{"formula": "AuAl2", "sg": "Fm-3m", "case": "P trapped at a vacancy of Au, P next to 8 Al", "xc": "PBEsol on rescaled r²SCAN geometries", "remark": "not checked against measurements; the lowest interstitial has a host atom off its site, which may take a high barrier to reach; in the undisturbed crystal it would dissolve less, bind to vacancies more strongly and perhaps move faster", "binding energy of interstitial P to the vacancy (positive if they attract, without zero-point energy) [eV]": 3.34, "binding energy of interstitial P to the vacancy (positive if they attract, with zero-point energy from r2SCAN) [eV]": 3.34}